Simulation summary

RPBE on rescaled rev-vdW-DF2 geometries predicts that substitutional As at a lattice site 2.0 Å below the ferromagnetic Ni(111) surface (remark: the same calculation in rev-vdW-DF2 missed its lab check on pure metals) has a substitutional formation energy E$_{f}$ (μ_As from gaseous AsH$_{3}$ minus 3/2 H$_{2}$, μ_Ni from ferromagnetic solid Ni) of -0.70 eV and an energy of the impurity at this site relative to the same kind of site 4.0 Å deep (negative means more stable here) of 0.04 eV.
rev-vdW-DF2 gives P in place of one Co atom in the top plane of the ferromagnetic Co(0001) surface (remark: this method missed its lab check on pure metals) a substitutional formation energy E$_{f}$ (μ_P from gaseous PH$_{3}$ minus 3/2 H$_{2}$, μ_Co from ferromagnetic solid Co) of -1.91 eV and an energy of the impurity at this site relative to the same kind of site 4.0 Å deep (negative means more stable here) of -1.03 eV.